Computed values

* AcCsTeSe in R3m, No. 160: PBEsol frequency of the lowest Γ-point optical mode (negative values denote imaginary frequencies) 46.80 cm⁻¹, orientationally averaged electronic relative permittivity εr,∞ 5.542, long-wavelength refractive index n∞ averaged over polarisation directions 2.354, extraordinary minus ordinary refractive index -0.220
* Ta2V3Nb in R-3m: r2SCAN V/N 16 Å^3/atom